First-principles data

When Ba₂Ir₂AgRhB₄ in C222 is calculated with r2SCAN, the enthalpy of formation is -0.32 eV per atom.
We ran r2SCAN+SOC on ZnInPTe in R3m and found that its calculated Eg is 0.69 eV.
We ran LDA on Ba₃SeTe₂ in Immm and found that its volume per atom is 38.4 Å3/atom.
We ran DD-RSH-CAM+SOC on Ge4S7O in Cm and found that its calculated Eg is 1.52 eV.
When PtNi₅ in P6̄m2 is calculated with HSE06 (remark: doubtful: the cell isn't fully relaxed), the enthalpy of formation is -0.01 eV per atom.
We ran HSE06 on Cs₂CdGeS₄ in I4̄ and found that its elastic stiffness c13 is 19.94 GPa, its elastic stiffness c33 is 26.37 GPa, its elastic stiffness c44 is 11.40 GPa, its Poisson's ratio (Hill) is 0.330, its isotropic aggregate VP is 3.274 km s⁻¹ and its transverse sound velocity vt of the polycrystalline aggregate is 1.650 km s⁻¹.
We ran r2SCAN on Ba₃Hf₂O₇ in I4/mmm (remark: without LO-TO splitting) and found that its ω_max(Γ) is 673 1/cm.
When Pd₃Hg in I4/mmm (lattice parameters set to Pd₃In values) is calculated with r2SCAN, the density of states N(E) averaged over approximately EF ± 0.2 eV is 0.885 states/eV per atom and the mean magnitude of the group velocity on the Fermi surface is 2.197 10⁵ m/s.
We ran LAK on Pd7Cu in Fm-3m and found that its volume per atom is 15.9 Å3/atom.
When W₃Te₄S₂ in P1 is calculated with HSE06 (remark: doubtful: it includes the strain energy of another functional's geometry), the mixing enthalpy with respect to R3m WS₂ and R3m WTe₂ is 15.05 meV atom⁻¹.
When Zr₂NbMo₅ in C2/m is calculated with PBEsol, the bulk elastic modulus is 205 GPa.
When TaWCN in Pmm2 is calculated with r2SCAN+SOC, the volume per atom is 10.6 Å3/atom.
We ran HSE06 on CuAgCd₂Ga₂Se₆ in P1 and found that its calculated Eg is 0.79 eV.
We ran PBEsol on CdY₂Ag in P4/mmm and found that its wavenumber of the lowest-lying optical phonon at the Brillouin zone centre (negative if imaginary) is 79.60 1/cm.
When InGa₂AlAs₄ in Amm2 (-3% [100] uniaxial strain, lateral dimensions fixed) is calculated with r2SCAN, the wavenumber of the lowest-lying optical phonon at the Brillouin zone centre (negative if imaginary) is 46.52 1/cm.
We ran SevenNet-0 (machine-learned potential) on CuGePTe in R3m and found that its wavenumber of the lowest-lying optical phonon at the Brillouin zone centre (negative if imaginary) is 33.97 1/cm.
When Sr₂BeN₂ in I4/mmm (lattice parameters set to Ca₂BeN₂ values) is calculated with PBE0-1/3, the calculated Eg is 3.38 eV.
When Pd₃Pt₅B₄ in Cm is calculated with LDA, the density of states N(E) averaged over approximately EF ± 0.4 eV is 0.272 states/eV per atom.
We ran PBEsol on Ag₃AlGa₂O₆ in C2/m ([001] axis strained uniaxially by -1%) (remark: doubtful) and found that its average high-frequency dielectric constant is 6.200 and its long-wavelength refractive index n∞ averaged over polarisation directions is 2.490.
When RhSn₂ in Fm3̄m (biaxially strained by +1% in the (001) plane) is calculated with WC, the density of states N(E) averaged over approximately EF ± 0.2 eV is 0.398 states/eV per atom, the mean magnitude of the group velocity on the Fermi surface is 8.151 10⁵ m/s, the strain energy Es is 2.006 meV atom⁻¹ and the avg. in-plane stress (+ = tension) is 1.516 GPa.
We ran LDA on KLi₂Sb in Fm3̄m and found that its conduction-band effective mass is 0.48 mₑ.
When Al₂PN in P4/mmm is calculated with r2SCAN, the length of lattice vector a is 3.285 Å, the lattice parameter c is 4.601 Å, the ρ is 3.308 g/cm³, the ⟨dNN⟩ is 2.300 Å and the average bond length from Al to its 6 closest atoms is 2.316 Å.
When Sc2SeTe in R-3m is calculated with LDA, the wavenumber of the lowest-lying optical phonon at the Brillouin zone centre (negative if imaginary) is 128.6 1/cm.
We ran optB88-vdW on rock-salt PbS ([110] axis strained uniaxially by +0.5%) and found that its strain energy Es is 0.135 meV atom⁻¹ and its σ_uniaxial (tensile > 0) is 0.308 GPa.
When MoGe in Cmcm (lattice parameters set to MoSi values) is calculated with PBEsol, the electrical resistivity at 300 K is 20.1 μΩ-cm.
We ran r2SCAN+rVV10 on CuAuCdSiTe₄ in I4̄ and found that its calculated Eg is 0.41 eV.
When CsK₂Br₃ in Immm is calculated with r2SCAN, the wavenumber of the lowest-lying optical phonon at the Brillouin zone centre (negative if imaginary) is 41.78 1/cm, the average high-frequency dielectric constant is 2.449 and the long-wavelength refractive index n∞ averaged over polarisation directions is 1.565.
We ran r2SCAN on LaWN₂ in P4/mmm and found that its ρλ perpendicular to the c-axis is 9.350 10⁻¹⁶ Ω m² and its ρ0 × λ (∥ c) is 23.76 10⁻¹⁶ Ω m².
When Mg₂PbS₃ in P3̄m1 (biaxially strained by +2% in the (0001) plane) is calculated with HSE06, the calculated Eg is 2.03 eV.
Measurements on AgInS2 (chalcopyrite, I-42d) find a band gap of 1.87 eV (direct). We ran revPBE0 on CuAu-type AgInS₂ and found that its calculated Eg is 2.09 eV.
We ran HSE06 on TiRh₅ in Cmmm and found that its density of states N(E) averaged over approximately EF ± 0.2 eV is 0.660 states/eV per atom.
When KLaSi₂O₆ in Fm3̄m is calculated with LC-ωPBE, the calculated Eg is 10.79 eV.